- Si(110), with one H on each top Si atom, band of the antisymmetric C-H stretch of CH3 bonded to Si (6 modes per cell) at the reacting site after the step Si-H* + SiMe3(NMe2) → Si-SiMe3* + HNMe2, 1.3 nm² cell: r2SCAN+rVV10 (remark: not checked against measurements; this method's intensities are noisy on Si and Ge, and weak ones by twofold or more; the product may have lower forms) IR intensity per cell with the field normal to the surface 28 km/mol
- α-cristobalite SiO2(101) with 4.9 single silanols per nm², band of the Si-O stretch of O bonded to Hf and Si (mixed with the Hf-O stretch of O bonded to Hf and Si; one mode per cell) at the reacting site before the step Hf-O-H* + ZrCl4 → Hf-O-ZrCl3* + HCl (earlier: HfCl4 binds at O-H and loses Cl as HCl, then H2O replaces the grafted group's Cl with OH, releasing HCl (three times)), 1.6 nm² cell: rev-vdW-DF2 (remark: not checked against measurements) IR intensity per cell with the field normal to the surface 420 km/mol